First-principles data

DFT-r2SCAN gives S_As (next to 3 Ga and 1 In) in As2Ga2InP (Cm) (site fraction 1/12) a lattice constant a of 13.43 Å, a lattice constant b of 4.074 Å, a lattice constant c of 5.736 Å, a mean distance from the doped site to its 4 nearest neighbours of 2.530 Å and a change in volume per atom of 0.285 %. DFT-r2SCAN predicts that Ga substituting for Al in Ti3Mo3PtAl (R3) (1 in 4) has a lattice constant a of 7.055 Å, a lattice constant c of 8.655 Å, a mean distance from the doped site to its 12 nearest neighbours of 2.797 Å and a change in volume per atom of -0.140 %. DFT-r2SCAN gives Nb4Sn3 (I4/mmm) a lattice constant a of 3.604 Å and a lattice constant c of 21.15 Å. r2SCAN+D3(BJ) predicts that SSe4TeZr3 (P3m1) has a lattice constant a of 3.796 Å and a lattice constant c of 18.71 Å.